O_1 on Al(110)
functional: r²SCAN+rVV10
remark: this method missed its lab check on barriers
hopping barrier along the easiest diffusion direction: 0.942 eV

a single W adatom on Cu(111) under 3% of biaxial compression
functional: DFT-PBEsol
remark: not checked against measurements
hopping barrier along the easiest diffusion direction: 0.043 eV